First-principles data

r2SCAN run on white tin (Sn), dilute limit of Mn doping (remark: it replaces Sn) finished: impurity solution energy relative to its pure element = 0.54 eV, ΔV = -11.0 Å³ per solute atom, impurity magnetic moment = 4.2 μB
r2SCAN run on L12 FeNi3 [Pm-3m], dilute limit of Ag doping (remark: it replaces Fe) finished: enthalpy of dissolution per solute atom at saturation = 0.96 eV, ΔV = 5.1 Å³ per solute atom
r2SCAN run on Y6S5 [C2/m], (001) surface, ending in 2 S over 3 Y finished: work function φ = 4.7 eV
HSE06 run on TeF4(102) [P2_12_12_1], terminated by a half-occupied layer of F over F (out of Te2F3), Te (out of Te2F3), F, a half-occupied layer of F and F, from the bulk band edges finished: IP = 9.5 eV